Calculated properties

rev-vdW-DF2 predicts that (CH3)3CNH2 adsorbed on Mo(110) precovered with 1.7 C6H6 per nm² (1.75 nm² cell) (remark: this method missed its lab check on clean surfaces; the clean surface's cell may differ in width) has a coverage-induced change in adsorption energy from the clean surface (positive if weaker) of 0.20 eV.